[r2SCAN+rVV10] non-crystalline Al2O3 with 7.2 surface OH groups per square nanometer, reaction butanal → butanal* (bound by its C and its O, with one of the surface's OH pulled off it and onto the C in the product's settled form), supercell area of 1.11 nm² (remark: one patch of a glass that a learned potential made; the slab has a lower form): partial charge of the reacting Al atom at the transition state from Bader analysis = 2.59 e, partial charge of the reacting C atom at the transition state from Bader analysis = 1.07 e